DFT results

According to GGA-PBE, ordered Sn₀.₅Ge₀.₅Se (space group Cm, No. 8) has a mean bond length at the Se site for 6-fold coordination of 2.966 Å.